Calculated properties

NiPtCoMn in #47, -1.5% biaxial strain in the (001) plane by PBEsol+DMFT → largest lasting moment of a d shell in the paramagnet 3.638 μB, largest instantaneous moment of a d shell 3.790 μB
Ti2VSiC4 in #156, -1.5% uniaxial strain along [11-20] by PBEsol+DMFT → largest lasting moment of a d shell in the paramagnet 0.142 μB, largest instantaneous moment of a d shell 1.655 μB, mass enhancement of the quasiparticles 1.115
TiHfSe2Te2 in #6, +0.5% biaxial strain in the (100) plane by PBEsol+DMFT → largest lasting moment of a d shell in the paramagnet 0.118 μB, largest instantaneous moment of a d shell 1.497 μB, mass enhancement of the quasiparticles 1.125
MnGaSn in I4mm, on the lattice of MnAlSn by PBEsol+DMFT → largest lasting moment of a d shell in the paramagnet 0.992 μB, largest instantaneous moment of a d shell 2.182 μB, mass enhancement of the quasiparticles 2.071
Al3Ru4W in #139, -2.25% uniaxial strain along [100] by PBEsol+DMFT → largest lasting moment of a d shell in the paramagnet 0.059 μB, largest instantaneous moment of a d shell 1.419 μB, mass enhancement of the quasiparticles 1.098
FeMn2 in #15 by PBEsol+DMFT → largest lasting moment of a d shell in the paramagnet 0.352 μB, largest instantaneous moment of a d shell 2.063 μB, mass enhancement of the quasiparticles 1.483
MoWSn2Se8 in #156, on the lattice of Sn2WMoS8 by PBEsol+DMFT → largest lasting moment of a d shell in the paramagnet 0.000 μB, largest instantaneous moment of a d shell 1.763 μB, mass enhancement of the quasiparticles 1.003
W3Ta2TiN6 in #156 by PBEsol+DMFT → largest lasting moment of a d shell in the paramagnet 0.117 μB, largest instantaneous moment of a d shell 1.424 μB, mass enhancement of the quasiparticles 1.042